## rhombohedral KAgN$_2$S$_6$ (R3m, no. 160)
PET-OMat-S (machine-learned potential) results
remark: doubtful: the cell and its end members may not have kept one structure
ΔE$_{mix}$ vs. R3m KNS$_3$ and R3m AgNS$_3$: 24.29 meV per atom